Calculated properties

With r2SCAN meta-GGA, we obtain for tetragonal TiPd$_6$Sb (P4/mmm) an interband ε2 (3 eV) of 16 and an interband ε2 (5 eV) of 7.2.

With r2SCAN meta-GGA, we obtain for orthorhombic Zr$_5$Ga$_2$Si$_2$ (Cmce) an interband ε2 (0.5 eV) of 45, an interband ε2 (0.75 eV) of 41, an interband ε2 (1 eV) of 26, an interband ε2 (1.25 eV) of 25, an interband ε2 (1.5 eV) of 24 and an interband ε2 (2 eV) of 20.

Calculations on tetragonal Mn$_2$FeCuN (P4/mmm) with r2SCAN meta-GGA yield an interband ε2 (0.5 eV) of 28, an interband ε2 (0.75 eV) of 30, an interband ε2 (1 eV) of 26, an interband ε2 (1.25 eV) of 19, an interband ε2 (1.5 eV) of 17 and an interband ε2 (2 eV) of 16.

Calculations on La2Pt6AlGe (C2/m) with r2SCAN meta-GGA yield an interband ε2 (3 eV) of 12 and an interband ε2 (5 eV) of 6.8.

With r²SCAN+rVV10, we obtain for La6MgTe8 (Fm-3m) an interband ε2 (3 eV) of 4.1 and an interband ε2 (5 eV) of 9.1.

Calculations on Sr2IrInC (P4/mmm) with r2SCAN meta-GGA yield an interband ε2 (0.5 eV) of 22, an interband ε2 (0.75 eV) of 23, an interband ε2 (1 eV) of 24, an interband ε2 (1.25 eV) of 26, an interband ε2 (1.5 eV) of 23 and an interband ε2 (2 eV) of 12.

Calculations on ScHf2Pd3 (Imma) with r2SCAN meta-GGA yield an interband ε2 (0.5 eV) of 87, an interband ε2 (0.75 eV) of 56, an interband ε2 (1 eV) of 28, an interband ε2 (1.25 eV) of 16, an interband ε2 (1.5 eV) of 12 and an interband ε2 (2 eV) of 8.3.

With r2SCAN meta-GGA, we obtain for tetragonal Ca$_2$Cu$_4$AlGe$_3$ (P$\bar{4}$m2) an interband ε2 (0.5 eV) of 60, an interband ε2 (0.75 eV) of 32, an interband ε2 (1 eV) of 19, an interband ε2 (1.25 eV) of 15, an interband ε2 (1.5 eV) of 14 and an interband ε2 (2 eV) of 11.

Calculations on rhombohedral Ca$_2$Au$_{15}$Bi$_2$ (R$\bar{3}$m) with r2SCAN meta-GGA yield an interband ε2 (3 eV) of 8.4 and an interband ε2 (5 eV) of 5.1.

Calculations on tetragonal YMg$_4$Pt$_5$ (P4/mmm) with r2SCAN meta-GGA yield an interband ε2 (0.5 eV) of 63, an interband ε2 (0.75 eV) of 42, an interband ε2 (1 eV) of 29, an interband ε2 (1.25 eV) of 25, an interband ε2 (1.5 eV) of 20 and an interband ε2 (2 eV) of 13.

Calculations on tetragonal PaPdP$_2$ (I4/mmm) with r2SCAN meta-GGA yield an interband ε2 (3 eV) of 14 and an interband ε2 (5 eV) of 11.

Calculations on orthorhombic AlIrO$_4$ (Cmmm) with r2SCAN meta-GGA yield an interband ε2 (0.5 eV) of 8.6, an interband ε2 (0.75 eV) of 8.2, an interband ε2 (1 eV) of 12, an interband ε2 (1.25 eV) of 14, an interband ε2 (1.5 eV) of 5.8 and an interband ε2 (2 eV) of 3.0.

Calculations on tetragonal Rb$_2$NiBr$_4$Cl$_2$ (I4/mmm) with r²SCAN+U+rVV10 yield an interband ε2 (3 eV) of 3.0 and an interband ε2 (5 eV) of 1.1.

With r2SCAN meta-GGA, we obtain for tetragonal gadolinium nickel borocarbide (I4/mmm) an interband ε2 (0.5 eV) of 33, an interband ε2 (0.75 eV) of 20, an interband ε2 (1 eV) of 15, an interband ε2 (1.25 eV) of 15, an interband ε2 (1.5 eV) of 18 and an interband ε2 (2 eV) of 19.

Calculations on LaSc2Ga6 (P6/mmm) with r2SCAN meta-GGA yield an interband ε2 (3 eV) of 17 and an interband ε2 (5 eV) of 11.

Calculations on ZrPd6Pt5 (Immm) with r2SCAN meta-GGA yield an interband ε2 (0.5 eV) of 131, an interband ε2 (0.75 eV) of 82, an interband ε2 (1 eV) of 64, an interband ε2 (1.25 eV) of 47, an interband ε2 (1.5 eV) of 36 and an interband ε2 (2 eV) of 25.

With r2SCAN meta-GGA, we obtain for orthorhombic ScZnInSn (Pmmm) an interband ε2 (3 eV) of 14 and an interband ε2 (5 eV) of 7.7.

With r2SCAN meta-GGA, we obtain for Hf2Ru5ZnB2 (P4/mbm) an interband ε2 (0.5 eV) of 59, an interband ε2 (0.75 eV) of 33, an interband ε2 (1 eV) of 30, an interband ε2 (1.25 eV) of 27, an interband ε2 (1.5 eV) of 21 and an interband ε2 (2 eV) of 16.

Calculations on CaMg3Ag2 (P6/mmm) with r2SCAN meta-GGA yield an interband ε2 (3 eV) of 4.5 and an interband ε2 (5 eV) of 2.8.

With r2SCAN meta-GGA, we obtain for cubic Yb$_3$GaC (Pm$\bar{3}$m) an interband ε2 (3 eV) of 11 and an interband ε2 (5 eV) of 4.8.

Calculations on monoclinic Sr$_3$Ag$_8$Al$_3$ (C2/m) with r2SCAN meta-GGA yield an interband ε2 (0.5 eV) of 100, an interband ε2 (0.75 eV) of 66, an interband ε2 (1 eV) of 36, an interband ε2 (1.25 eV) of 24, an interband ε2 (1.5 eV) of 17 and an interband ε2 (2 eV) of 12.

With r²SCAN+rVV10, we obtain for vacancy-ordered double perovskite Cs₂PdI₆ an interband ε2 (0.5 eV) of 0.05, an interband ε2 (0.75 eV) of 3.2, an interband ε2 (1 eV) of 6.1, an interband ε2 (1.25 eV) of 13, an interband ε2 (1.5 eV) of 11 and an interband ε2 (2 eV) of 1.5.

Calculations on orthorhombic Ti$_2$Zn$_3$Ga$_3$ (Pmmm) with r2SCAN meta-GGA yield an interband ε2 (3 eV) of 13 and an interband ε2 (5 eV) of 17.

Calculations on MgAg2Zn9 (R-3m) with r2SCAN meta-GGA yield an interband ε2 (0.5 eV) of 53, an interband ε2 (0.75 eV) of 38, an interband ε2 (1 eV) of 49, an interband ε2 (1.25 eV) of 64, an interband ε2 (1.5 eV) of 65 and an interband ε2 (2 eV) of 35.

With r2SCAN meta-GGA, we obtain for orthorhombic SrCu$_2$AlSi (Imm2) an interband ε2 (3 eV) of 11 and an interband ε2 (5 eV) of 6.2.

With r2SCAN meta-GGA, we obtain for trigonal Ti$_2$NH (P3m1) an interband ε2 (0.5 eV) of 43, an interband ε2 (0.75 eV) of 45, an interband ε2 (1 eV) of 39, an interband ε2 (1.25 eV) of 30, an interband ε2 (1.5 eV) of 25 and an interband ε2 (2 eV) of 21.

With r2SCAN meta-GGA, we obtain for Sr2Rh4InGa3 (P-4m2) an interband ε2 (0.5 eV) of 93, an interband ε2 (0.75 eV) of 46, an interband ε2 (1 eV) of 42, an interband ε2 (1.25 eV) of 31, an interband ε2 (1.5 eV) of 25 and an interband ε2 (2 eV) of 16.

Calculations on SrNiGa6 (P4/mmm) with r2SCAN meta-GGA yield an interband ε2 (0.5 eV) of 61, an interband ε2 (0.75 eV) of 50, an interband ε2 (1 eV) of 35, an interband ε2 (1.25 eV) of 22, an interband ε2 (1.5 eV) of 17 and an interband ε2 (2 eV) of 21.

With r2SCAN meta-GGA, we obtain for orthorhombic Ta$_3$V$_3$Ir$_2$ (Pmm2) an interband ε2 (0.5 eV) of 88, an interband ε2 (0.75 eV) of 75, an interband ε2 (1 eV) of 56, an interband ε2 (1.25 eV) of 42, an interband ε2 (1.5 eV) of 41 and an interband ε2 (2 eV) of 40.

Calculations on tetragonal Ta$_5$RuPt$_4$ (P4/mmm) with r2SCAN meta-GGA yield an interband ε2 (0.5 eV) of 86, an interband ε2 (0.75 eV) of 56, an interband ε2 (1 eV) of 35, an interband ε2 (1.25 eV) of 29, an interband ε2 (1.5 eV) of 28 and an interband ε2 (2 eV) of 29.

Calculations on tetragonal NaMg$_4$Pd$_5$ (P4/mmm) with r2SCAN meta-GGA yield an interband ε2 (0.5 eV) of 83, an interband ε2 (0.75 eV) of 50, an interband ε2 (1 eV) of 27, an interband ε2 (1.25 eV) of 15, an interband ε2 (1.5 eV) of 13 and an interband ε2 (2 eV) of 11.

Calculations on orthorhombic Ba$_2$Pd$_2$Pt (Immm) with r2SCAN meta-GGA yield an interband ε2 (0.5 eV) of 42, an interband ε2 (0.75 eV) of 30, an interband ε2 (1 eV) of 24, an interband ε2 (1.25 eV) of 18, an interband ε2 (1.5 eV) of 14 and an interband ε2 (2 eV) of 12.